Relaxed structures from a DFT study of these cases:
- solid C19H46N3SbSi3 (SMILES CC(C)(C)[N]1[Sb]2[N](C(C)(C)C)[Si](C)(C)C([Si]1(C)C)[Si](C)(C)[N]2C(C)(C)C); molecular crystal
- gaseous C19H46N3SbSi3 (SMILES CC(C)(C)[N]1[Sb]2[N](C(C)(C)C)[Si](C)(C)C([Si]1(C)C)[Si](C)(C)[N]2C(C)(C)C)

They can include metastable forms, forms that only their symmetry keeps from distorting, and reference structures, such as a clean host or a free molecule. Many lattices were held, and may come from another functional.

The crystal (C19H46N3SbSi3), relaxed in rev-vdW-DF2 with the lattice free:
{"group": "P2_1/c", "cell": {"a": 11.032, "b": 10.814, "c": 21.649, "beta": 100.06}, "sites": [["C", "4e", 0.0321, 0.5553, 0.6677], ["C", "4e", 0.0554, 0.6813, 0.0862], ["C", "4e", 0.0714, 0.1157, 0.7164], ["C", "4e", 0.095, 0.2314, 0.0488], ["C", "4e", 0.1411, 0.2127, 0.3304], ["C", "4e", 0.1691, 0.0216, 0.4414], ["C", "4e", 0.1991, 0.6391, 0.2707], ["C", "4e", 0.2128, 0.1882, 0.0263], ["C", "4e", 0.2157, 0.6618, 0.387], ["C", "4e", 0.2329, 0.0519, 0.0458], ["C", "4e", 0.2643, 0.591, 0.3346], ["C", "4e", 0.2922, 0.5192, 0.8108], ["C", "4e", 0.3218, 0.2334, 0.5593], ["C", "4e", 0.3254, 0.2072, 0.2359], ["C", "4e", 0.4023, 0.6173, 0.3387], ["C", "4e", 0.4044, 0.7001, 0.6501], ["C", "4e", 0.4046, 0.7036, 0.0442], ["C", "4e", 0.4308, 0.5717, 0.1391], ["C", "4e", 0.4625, 0.6988, 0.1143], ["H", "4e", 0.0143, 0.1788, 0.0255], ["H", "4e", 0.0156, 0.0338, 0.6999], ["H", "4e", 0.0162, 0.1978, 0.699], ["H", "4e", 0.0175, 0.5466, 0.6162], ["H", "4e", 0.053, 0.0377, 0.1879], ["H", "4e", 0.0716, 0.1561, 0.2996], ["H", "4e", 0.0771, 0.6286, 0.046], ["H", "4e", 0.0772, 0.1693, 0.5402], ["H", "4e", 0.0942, 0.7254, 0.5845], ["H", "4e", 0.0986, 0.6283, 0.2651], ["H", "4e", 0.1032, 0.6358, 0.1294], ["H", "4e", 0.1047, 0.2165, 0.0998], ["H", "4e", 0.1144, 0.613, 0.6828], ["H", "4e", 0.1165, 0.6452, 0.3846], ["H", "4e", 0.1216, 0.5508, 0.9102], ["H", "4e", 0.147, 0.0054, 0.4885], ["H", "4e", 0.1533, 0.1148, 0.6939], ["H", "4e", 0.1565, 0.5056, 0.5216], ["H", "4e", 0.1974, 0.5508, 0.7933], ["H", "4e", 0.2186, 0.7384, 0.2664], ["H", "4e", 0.2306, 0.7378, 0.8834], ["H", "4e", 0.2317, 0.5897, 0.2322], ["H", "4e", 0.2375, 0.0416, 0.0969], ["H", "4e", 0.2485, 0.1786, 0.1989], ["H", "4e", 0.2633, 0.6318, 0.4337], ["H", "4e", 0.2691, 0.0097, 0.4447], ["H", "4e", 0.3038, 0.712, 0.6444], ["H", "4e", 0.3046, 0.6875, 0.0378], ["H", "4e", 0.3086, 0.1355, 0.5458], ["H", "4e", 0.3198, 0.0151, 0.0345], ["H", "4e", 0.3234, 0.563, 0.8566], ["H", "4e", 0.33, 0.5598, 0.1309], ["H", "4e", 0.3322, 0.2402, 0.6107], ["H", "4e", 0.3371, 0.192, 0.7331], ["H", "4e", 0.3506, 0.5534, 0.7779], ["H", "4e", 0.409, 0.2355, 0.0459], ["H", "4e", 0.4092, 0.1626, 0.2254], ["H", "4e", 0.4183, 0.7162, 0.3307], ["H", "4e", 0.4185, 0.7055, 0.5233], ["H", "4e", 0.4221, 0.6072, 0.6325], ["H", "4e", 0.4383, 0.5624, 0.303], ["H", "4e", 0.4434, 0.7033, 0.7006], ["H", "4e", 0.4461, 0.6322, 0.018], ["H", "4e", 0.4559, 0.5933, 0.3851], ["H", "4e", 0.4641, 0.5623, 0.1899], ["H", "4e", 0.4704, 0.0035, 0.6147], ["N", "4e", 0.1983, 0.2001, 0.9567], ["N", "4e", 0.2437, 0.0448, 0.8391], ["N", "4e", 0.4012, 0.2144, 0.378], ["Sb", "4e", 0.3454, 0.1256, 0.9196], ["Si", "4e", 0.1089, 0.1217, 0.8054], ["Si", "4e", 0.1162, 0.1814, 0.413], ["Si", "4e", 0.2951, 0.156, 0.3153]]}

A free molecule (19 C, 46 H, 3 N, 1 Sb and 3 Si atoms), relaxed in rev-vdW-DF2:
72
pbc="F F F"
H -0.498 -3.928 -0.19
H -1.034 -4.475 -1.808
H -1.814 -3.076 -1.043
H 1.874 -3.879 -1.11
H 2.246 -2.932 -2.58
H 1.22 -4.376 -2.693
H 0.409 -1.512 -3.672
H -1.271 -1.637 -3.089
H -0.504 -3.036 -3.875
H -3.563 0.042 1.071
H -3.013 1.276 2.238
H -4.09 -0.054 2.763
H -1.464 0.635 4.153
H -0.864 -1.043 4.297
H -2.586 -0.693 4.552
H -2.628 -2.336 1.211
H -3.17 -2.453 2.901
H -1.458 -2.762 2.486
H -2.382 3.202 -0.072
H -3.197 1.757 -0.724
H -3.321 3.305 -1.591
H 0.214 3.439 -2.814
H -0.444 4.268 -1.373
H -1.395 4.207 -2.871
H -0.858 1.288 -3.649
H -2.412 2.176 -3.717
H -2.312 0.633 -2.846
H 1.822 0.743 -2.804
H 2.817 -0.7 -3.127
H 3.522 0.672 -2.25
H 3.235 -2.546 0.52
H 4.266 -1.133 0.209
H 3.959 -2.303 -1.089
H 1.086 0.249 4.574
H 0.731 1.754 3.689
H 2.349 1.026 3.6
H 1.234 -2.69 1.724
H 0.922 -2.344 3.445
H 2.519 -1.993 2.756
H 2.441 2.793 -1.86
H 3.099 3.141 -0.248
H 1.872 4.214 -0.949
H -0.557 2.728 1.995
H 1.038 3.532 2.088
H -0.202 4.148 0.979
H 2.712 0.847 0.994
N 0.496 -1.523 -0.922
N -0.845 -0.22 1.629
N -0.423 1.502 -0.99
Sb -1.178 -0.368 -0.432
C -0.848 -3.591 -1.178
C 1.465 -3.508 -2.061
C -0.321 -2.186 -3.197
C -3.24 0.206 2.112
C -1.703 -0.42 3.953
C -2.334 -2.137 2.255
C -2.642 2.669 -1
C -0.701 3.635 -2.236
C -1.76 1.559 -3.078
C 0.199 -2.67 -1.829
C -2.006 -0.646 2.464
C -1.37 2.323 -1.799
C 2.597 0.085 -2.384
C 3.496 -1.79 -0.233
C 1.269 0.798 3.638
C 1.437 -1.98 2.54
C 2.18 3.161 -0.859
C 0.227 3.226 1.406
C 1.713 0.535 0.628
Si 2.035 -0.705 -0.759
Si 0.837 -0.238 2.111
Si 0.87 2.111 0.019
